Computed values

crystal, symmetry, case, functional, remark, result
AgCdInSe₃ (010) surface, Cm, 10.7 Å thick film, PBEsol, -, conduction band minimum below the vacuum level 4.57 eV
Cu₄La₃SbO₄S₂Se₂, I4mm, -, r2SCAN, -, V/N 17.1 Å³/atom
HfPdCuIn, F4̄3m, -, PET-OMAD-S (machine-learned potential), -, formation enthalpy -0.47 eV per atom
Hf2As, P-62m, "(10-10) surface, 6.2 Å film", HSE06, -, work function 3.74 eV
BaSiO₃, R3̄m, "point defect Ni_Si (site 1 of 2), dopant: Ni, 16.7%", HSE06, -, calculated widest gap in the density of states around EF 3.199 eV; calculated gap between the highest occupied and lowest unoccupied levels 3.199 eV
monoclinic Y2O3, C2/m, "Pb substituting for Y (site 2 of 3), 1 in 12", r2SCAN+rVV10, -, net magnetic moment of the simulation cell (spin only) 1 Bohr magnetons; largest local spin magnetic moment μ_spin 0.181 Bohr magnetons
Cs₂PuCl₆, P3̄m1, "point defect Se_Cl, 1 out of 18", MS1, "doubtful: the cells may be in different spin or electronic states, so their differences needn't come from the stated change", largest local spin magnetic moment μ_spin 4.194 Bohr magnetons
Al₂CO, R3̄m, "point defect Sn_Al (next to 6 C), 1 out of 16", HSE06, -, calculated widest gap in the density of states around EF 1.558 eV; calculated gap between the highest occupied and lowest unoccupied levels 0.000 eV
CsKIn₃, I4/mmm, -, PBEsol, -, calculated energy gap 0.00 eV
Sc₆CuSe₂, P6̄2m, -, MACE-MPA-0 (machine-learned potential), -, compression modulus 74 GPa
Y2ScIrGa3SnGe, Pm, -, PBEsol, -, electronic density of states near the Fermi level (within about 0.4 eV) 0.320 states/eV per atom; G_VRH 60.66 GPa; Young's modulus (Voigt–Reuss–Hill average) 150.4 GPa; largest normal-mode wavenumber at the simulation cell's Brillouin-zone center 230.6 1/cm; energy relative to the composition-weighted average of Y₂ScIrGa₃Ge₂ and Y₂ScIrGa₃Sn₂ in their Amm2 forms 7.850 meV atom⁻¹; ν (Hill average) 0.240
ordered WGe₀.₇₅Si₁.₂₅, Amm2, "point defect Al_Si (next to 3 Ge, 2 Si and 5 W), dopant: Al, 5%", r2SCAN, -, electronic density of states near the Fermi level (within about 0.4 eV) 0.182 states/eV per atom
Nb4VGa3, I4/mcm, "(101) surface, 11.1 Å film", r2SCAN, -, electronic density of states near the Fermi level (within about 0.2 eV) 0.824 states/eV per atom
TaPd (110) surface, P4/mmm, 5.9 Å thick film, r2SCAN, -, mean nearest-neighbour distance 2.736 Å; distance between the top and bottom atomic planes of the slab 3.825 Å; minimum nearest-neighbour distance 2.720 Å
VB₂, -, "film, in (101̄1) orientation,, ~8 Å thick, outermost V replaced by Ta", r2SCAN, -, work function 4.32 eV
BaO, -, "film, in (101̄0) orientation,, ~8 Å thick, outermost Ba replaced by Pb", HSE06, -, conduction band minimum below the vacuum level 2.66 eV
Cd₂HgTe₃, -, "film, in (010) orientation,, slab thickness ca. 14 Å, Miller indices {110} in the underlying cubic lattice, S substitution at the outermost Te positions", PBEsol, -, mean nearest-neighbour distance 2.662 Å; separation of the outermost nuclei along the surface normal 11.07 Å; substituent–host NN distance in the slab 2.526 Å
cubic BaNbO₃, -, "point defect Li_Nb, 1 out of 8", HSE06, -, energy of substitution -1.21 eV
InSbTe3, Pnma, "sheet, 4 layers", r2SCAN+D3(BJ), -, energy of cleavage 0.22 J m⁻²
ScNiAl₄ (110) surface, P2₁/m, 11.4 Å thick film, MACE-MPA-0 (machine-learned potential), -, E_surf 1.54 J m⁻²
Pd3Au2Al, Cmmm, "Zn substituting for Pd (13-fold site), 8.33% Zn", r2SCAN+SOC, -, electronic density of states near the Fermi level (within about 0.4 eV) 0.289 states/eV per atom
Bi₂S₃O₁₂, C2/c, "point defect Se_S (site 1 of 2), 1 out of 6", PBEsol, -, energy of substitution 3.32 eV
Cs₂CuAgCrTe₄, Cm, -, r2SCAN+rVV10, -, magnetic moment per atom 0.31 μB/atom
Pd₃Te₄, I4₁/amd, "point defect Ni_Pd (4-fold site), 1 out of 12", r2SCAN, -, lattice constant a 7.910 Å; c lattice constant 11.22 Å; mean dopant–neighbour distance over the 4 closest atoms 2.488 Å; volume change per atom -1.353 %